Simulation summary

We ran DFT (r2SCAN) on GaN (space group P63mc) (wurtzite structure, in compression along [2-1-10], other stresses relaxed) and found that its interatomic distance of the most elongated Ga-N neighbor pair at 10% strain in compression is 1.930 Å, its interatomic distance of the most elongated Ga-N neighbor pair at 12% strain in compression is 1.926 Å and its interatomic distance of the most elongated Ga-N neighbor pair at 14% strain in compression is 1.921 Å.